threefold-coordinated Ge with two Si and one Ge neighbours and an unpaired dangling bond, near SiO$_{2}$ on relaxed Si$_{0.5}$Ge$_{0.5}$(001), 0.5 Å into the Si0.5Ge0.5 from interface 2, total charge 0, reaction: Ge• + H2 → Ge-H + H | r²SCAN+rVV10 (remark: one path at one site in one model; the released atom ends up bonded, not free; the same calculation in HSE06 missed its lab check) | ΔE$_{TS}$ vs. DB⁰ + H$_{2}$(g) 0.84 eV | final-state energy on the reaction path, measured from the unreacted neutral dangling bond and isolated H$_{2}$ -0.08 eV | reaction energy for infinitely separated reactants and products 1.31 eV